## Hf2TiNi4Sb4 (I-42m, no. 121), n-type carriers
HSE06+SOC results
Seebeck coefficient S at T = 300 K and doping concentration 1e+18 cm⁻³: -551 μV K⁻¹
Seebeck coefficient S at T = 300 K and doping concentration 1e+19 cm⁻³: -354 μV K⁻¹
Seebeck coefficient S at T = 300 K and doping concentration 1e+20 cm⁻³: -168 μV K⁻¹
Seebeck coefficient S at T = 300 K and doping concentration 1e+21 cm⁻³: -53 μV K⁻¹

## La6ZnGe2S14 (P3)
hybrid DFT (HSE06) results
electronic dielectric constant: 6.17
optical index n: 2.48
Δn: 0.009
sub-gap reflectivity R: 0.181
αe: 82.2 Å³ per formula unit